PaHSeI (space group R3m, no. 160) by r2SCAN+rVV10 -> average interband dielectric loss factor ε″ over the 800–2500 nm band 2.2